{"formula": "SiI4/Mo(110), clean surface", "case": "coverage 0.89 per nm², reacted: split into Si (on Mo) and 4 × I (on Mo), 4 I-Si bonds opened", "xc": "vdW-DF2", "d_min(Si_ads-Mo_surf) [Å]": 2.52}